According to MACE-MPA-0 (machine-learned potential), VMnGaC [P-3m1] has a ΔH$_{f}$ of -0.4 eV per atom. According to DFT (PBEsol), Pd1 Pt5 [P4/mmm] has an atomic volume of 15 Å^3/atom. According to PET-OMat-S (machine-learned potential), Al3 As1 Ga4 P6 [R3m] has a lowest ω$_{opt}$(Γ) (< 0 if imaginary) of 44.79 cm-1. At the SevenNet-0 (machine-learned potential) level, Co6 Hf1 Sc4 Ta1 [I4/mmm] shows a lowest ω$_{opt}$(Γ) (< 0 if imaginary) of 45.19 cm-1.